DFT results

Within MACE-MPA-0 (machine-learned potential), RbCs₃Se₆ (space group Cm) (remark: doubtful: it relaxed to a cell whose proportions differ from the given one's by over 8%) is found to have an energy of formation of -0.84 eV per atom.